Simulation summary

LaYAgZn (P4mm), (110) surface, 5.1 Å film
functional: WC
remark: doubtful: it includes the strain energy of another functional's geometry
E_surf: 1.22 J m-2

Cr-Ru compound Cr4Ru (I4/m), (100) surface, 12.8 Å thin film
functional: OFR2
E_surf: 3.15 J m-2

cobalt chromium selenide CoCr2Se4 (C2/m), (110) surface, 10.2 Å thin film
functional: hybrid DFT (HSE06)
remark: doubtful: it includes the strain energy of another functional's geometry
E_surf: 0.69 J m-2

Pb3Sn2Se2Te3 (R3m), (11-20) surface, 8.8 Å film
functional: PET-OMat-S (machine-learned potential)
E_surf: 0.19 J m-2

SrCuGa2Al (I-4m2), (100) surface, 6.3 Å film
functional: hybrid DFT (HSE06)
remark: doubtful: it includes the strain energy of another functional's geometry
E_surf: 1.00 J m-2

cobalt nickel silicide CoNiSi (Pnma), (001) surface, 14.0 Å thin film
functional: MACE-MPA-0 (machine-learned potential)
E_surf: 2.29 J m-2

ordered Ga0.5Al0.5P (P2/m), (001) surface, 19.4 Å thin film
functional: hybrid DFT (HSE06)
E_surf: 0.37 J m-2

V-Co compound V5Co (Cmmm), (010) surface, 6.1 Å thin film
functional: hybrid DFT (HSE06)
remark: doubtful: it includes the strain energy of another functional's geometry
E_surf: 3.32 J m-2

titanium vanadium arsenide TiVAs (P4/nmm), (100) surface, 5.3 Å thin film
functional: r2SCAN+D3(BJ)+SOC
E_surf: 2.57 J m-2

Sr-Ca-Au-Ag compound SrCaAuAg (F-43m), (110) surface, 10.5 Å thin film
functional: rVV10
remark: doubtful: it includes the strain energy of another functional's geometry
E_surf: 0.65 J m-2

TiV2Mo (F-43m), (110) surface, 8.6 Å film
functional: PET-OMat-S (machine-learned potential)
E_surf: 2.03 J m-2

beryllium zinc telluride BeZn2Te3 (P3m1), (11-20) surface, 6.3 Å thin film
functional: DFT (r2SCAN)
E_surf: 0.35 J m-2

Pt2AgZn2 (P4/mbm), (100) surface, 11.0 Å film
functional: PET-MAD-S 1.6 (machine-learned potential)
E_surf: 1.61 J m-2

cesium gold telluride CsAuTe (Pmma), (001) surface, 14.5 Å thin film
functional: PET-OMat-S (machine-learned potential)
E_surf: 0.05 J m-2

SrCaSi (F-43m), (110) surface, 10.4 Å film
functional: DFT (r2SCAN)
E_surf: 0.68 J m-2

Mg-Cu-Zn compound Mg6CuZn (I4/mmm), (100) surface, 8.8 Å thin film
functional: hybrid DFT (HSE06)
remark: doubtful: it includes the strain energy of another functional's geometry
E_surf: 0.78 J m-2